Calculated properties

- magnesia, Ti substituting for Mg next to B substituting for Mg, charge -1, spin 1, about Cs symmetry, nucleus: Ti with 6 O at 2.08 to 2.28 Å and 1 B at 2.17 Å, part of the defect and with the most spin: hybrid DFT (HSE06) (remark: transition-metal guests' couplings missed their lab check; much of the isotropic part may be the PAW potential's error; the orbital term is left out, and may be large) principal titanium-47 hyperfine parameter closest to zero 18.9 MHz, principal titanium-47 hyperfine parameter of intermediate magnitude 32.3 MHz, ⁴⁷Ti hyperfine matrix eigenvalue with the largest absolute value 39.6 MHz, core spin-polarisation contribution to the ⁴⁷Ti Fermi contact term 39.7 MHz
- H adsorbed on Mo(100), H at its most stable site, 1.3 atoms/nm²: BEEF-vdW on rescaled rev-vdW-DF2 geometries (remark: the same calculation in rev-vdW-DF2 missed its lab check on pure metals) ΔE_ads for ½ H₂(g) + * → H* (negative if exothermic) -0.61 eV